Simulation summary

Nb$_6$C$_3$N [R3] / PET-MAD-S 1.6 (machine-learned potential) / elastic constant C44 130.0 GPa / Poisson's ratio (Hill average) 0.283 / longitudinal speed of sound in a polycrystal 6.938 km/s / transverse speed of sound in a polycrystal 3.815 km/s / elastic Debye temperature 540.1 K
Sc$_2$FeAl$_4$Si$_2$ [I4/mmm] / SevenNet-l3i5 (machine-learned potential) / elastic constant C44 36.52 GPa / Poisson's ratio (Hill average) 0.314 / longitudinal speed of sound in a polycrystal 6.791 km/s / transverse speed of sound in a polycrystal 3.538 km/s / elastic Debye temperature 461.0 K
Re3VS4Te4 [R3m] / MACE-MPA-0 (machine-learned potential) / elastic constant C44 33.01 GPa / Poisson's ratio (Hill average) 0.308 / longitudinal speed of sound in a polycrystal 3.946 km/s / transverse speed of sound in a polycrystal 2.079 km/s / elastic Debye temperature 247.1 K
Ca$_3$Mg$_2$Li$_2$P$_4$ [P$\bar{3}$m1] / MACE-MPA-0+D3(BJ) (machine-learned potential) / elastic constant C44 47.34 GPa / Poisson's ratio (Hill average) 0.211 / longitudinal speed of sound in a polycrystal 7.080 km/s / transverse speed of sound in a polycrystal 4.283 km/s / elastic Debye temperature 525.2 K
Ta2CrMn [Fm-3m] / r2SCAN meta-GGA / elastic constant C44 74.97 GPa / Poisson's ratio (Hill average) 0.319 / longitudinal speed of sound in a polycrystal 5.266 km/s / transverse speed of sound in a polycrystal 2.713 km/s / elastic Debye temperature 372.0 K
TaTi$_2$SiC$_4$ [P3m1] / PET-OMat-S (machine-learned potential) / elastic constant C44 66.21 GPa / Poisson's ratio (Hill average) 0.335 / longitudinal speed of sound in a polycrystal 6.808 km/s / transverse speed of sound in a polycrystal 3.393 km/s / elastic Debye temperature 483.8 K
antimony selenide bromide (SbSeBr) [P6$_3$mc], on the lattice of SbSeCl / MACE-MPA-0+D3(BJ) (machine-learned potential) / elastic constant C44 11.30 GPa / Poisson's ratio (Hill average) 0.310
magnesium metaborate (MgB$_2$O$_4$) [I4/m] / SevenNet-l3i5 (machine-learned potential) / elastic constant C44 21.26 GPa / Poisson's ratio (Hill average) 0.120 / longitudinal speed of sound in a polycrystal 6.569 km/s / transverse speed of sound in a polycrystal 4.315 km/s / elastic Debye temperature 652.4 K